DFT results

self-trapped holes (a peroxide at charge +2) in amorphous Ga-Zn oxide (Ga:Zn = 5:1); HISS (remark: a learned potential made the glass; not checked against measurements, and a related check on crystals missed); site-to-site spread (1σ) in the +2/0 transition level for sites at the top of the valence band: 0.14 eV; SD of ε(+2/0) − E_VBM over sites at the valence band top: 0.18 eV
self-trapped holes (a peroxide at charge +2) in amorphous InGaZnO4 of low density (5.53 g/cm³); r²SCAN (remark: a learned potential made the glass; not checked against measurements, and a related check on crystals missed); site-to-site spread (1σ) in the +2/0 transition level for sites at the top of the valence band: 0.24 eV; SD of ε(+2/0) − E_VBM over sites at the valence band top: 0.24 eV